PBEsol+D3(BJ) predicts that LiCa2AgF6 (R3) has an electron band mass of 0.62 m_e.

PBEsol gives ordered Sr0.25Ca0.75Te0.25S0.75 (No. 38) (remark: doubtful) an electron band mass of 0.37 m_e.

BEEF-vdW gives GaKSi (No. 194) an electron band mass of 0.34 m_e.

PBEsol predicts that Au2CuFrTe2 (No. 12) has an electron band mass of 0.20 m_e.

N12 predicts that LaY2Cu3O6 (C2/m) (remark: doubtful) has an electron band mass of 0.96 m_e.

r²SCAN predicts that Li2PbSe3Sn (No. 8) has an electron band mass of 0.25 m_e.

WC predicts that N2SrTi (No. 122) has an electron band mass of 1.27 m_e.

HSE06 predicts that ordered Ga1.5Al1.5BP4 (No. 160) has an electron band mass of 0.29 m_e.

rev-vdW-DF2 gives ordered Rb0.75K0.25I2 (No. 8) (remark: doubtful) an electron band mass of 0.26 m_e.

r²SCAN gives Al3As2SbSe3Zn3 (No. 8) an electron band mass of 0.14 m_e.

OFR2 gives O6Pb3W (No. 12) an electron band mass of 0.58 m_e.

TASK predicts that Pb4S3Se2Sn (No. 44) (remark: doubtful) has an electron band mass of 0.19 m_e.

LDA gives Tl2SBr2Cl4 (I4/mmm) an electron band mass of 0.37 m_e.

PBEsol gives RbBeCl3 (Cmc21) an electron band mass of 0.45 m_e.

r²SCAN predicts that ordered Mg0.75Hg0.25Se0.5Te0.5 (No. 156) has an electron band mass of 0.14 m_e.

HSE06+D3(BJ) predicts that Cl4PoTe3 (No. 8) (remark: doubtful) has an electron band mass of 0.26 m_e.